Simulation summary

crystal & symmetry & theory & result \\
\hline
Ag3SbO4 & P4122 & DFT (r2SCAN) & average atomic basin volume of silver from Bader analysis 18.2 Å³; average atomic basin volume of antimony from Bader analysis 9.2 Å³; average atomic basin volume of oxygen from Bader analysis 12.0 Å³ \\
ordered Sr3SbAs0.5P0.5 & P21/c, No. 14 & r2SCAN+rVV10 & average atomic basin volume of strontium from Bader analysis 23.2 Å³; average atomic basin volume of antimony from Bader analysis 67.2 Å³; average atomic basin volume of arsenic from Bader analysis 48.6 Å³; average atomic basin volume of phosphorus from Bader analysis 45.3 Å³ \\